First-principles data

According to r2SCAN+U, Mg2V3O8 in P63mc, no. 186 (remark: the magnetic order is undecided) has a maximum on-site magnetic moment of 0.81 μ_B, a μ_0M of 0.26 T and an energy of the lowest non-ferromagnetic order relative to the ferromagnetic state of 0.0 meV per magnetic atom.

At the DFT (r2SCAN) level, BaCrMoTe4 in Pnma shows a formation enthalpy of -0.76 eV/atom.

In the lab, B2O3 (amorphous, vitreous) shows a density of 1.8766 g/cm³ (273 K). At the r2SCANh level, B2O3 in P32, no. 145 shows a calculated smallest direct gap of 10.25 eV, a volumetric mass density of 3.20 g/cm^3 and an energy relative to the most stable decomposition products of 46 meV atom⁻¹.

According to DFT (r2SCAN), Cs2ReF6 in P-3m1 has a volumetric mass density of 5.51 g/cm^3, an energy relative to the most stable decomposition products of -70 meV atom⁻¹ and an atomization energy per atom of 4.37 eV/atom.

According to DFT (r2SCAN), TiCo5Bi in P4/mmm, no. 123 has a volume of 14.9 A^3/atom.

At the DFT (r2SCAN) level, IrZn4C3 in P1 shows a volumetric mass density of 8.02 g/cm^3, an energy relative to the most stable decomposition products of 60 meV atom⁻¹, an atomization energy per atom of 4.58 eV/atom and a D(E_F) of 0.21 per eV per atom.

At the DFT (r2SCAN) level, TiZnSn6 in Aea2, no. 41 shows a formation enthalpy of 0.08 eV/atom.

According to r2SCAN+U, ZnCr2O2(PO4)2 in P21/c has a shear modulus G of 67 GPa and a Young's modulus (Y) of 168 GPa.

According to DFT (r2SCAN), PtTiS2 in P3m1, no. 156 has a volumetric mass density of 7.23 g/cm^3, an energy relative to the most stable decomposition products of 375 meV atom⁻¹ and an atomization energy per atom of 4.89 eV/atom.

According to PBEsol+DMFT at 600 K with a fixed double counting, Mn4B3N in P-6m2, no. 187 (double counting: fixed, bands: pbesol, kelvin: 600) has a magnetic-ion character at the poorer band edge in DMFT, set to 0 if gapless or if a wide band determines the gap of 0.00 %.

At the DFT (r2SCAN) level, ScRuSn2 in Cmce, no. 64 shows a net magnetization of 0.00 μ_B/atom.

At the DFT (r2SCAN) level, Ba3Fe2B4C4AsP in Aea2 shows a formation enthalpy of -0.46 eV/atom.

At the DFT (r2SCAN) level, YFe10Ge2 in I4/mmm, no. 139 shows a net magnetization of 2.00 μ_B/atom.

According to DFT (r2SCAN), Zn3TiO5 in Pmn21 has a formation enthalpy of -2.18 eV/atom.

According to r2SCAN+rVV10, PbYO in R-3m, no. 166 (no spin) has a volumetric mass density of 7.96 g/cm^3, an atomization energy per atom of 5.63 eV/atom and a D(E_F) of 0.499 per eV per atom.

According to DFT (r2SCAN), AuBO2 in P1, no. 1 has a volumetric mass density of 9.36 g/cm^3, an energy relative to the most stable decomposition products of 53 meV atom⁻¹, an atomization energy per atom of 5.39 eV/atom and a D(E_F) of 0.12 per eV per atom.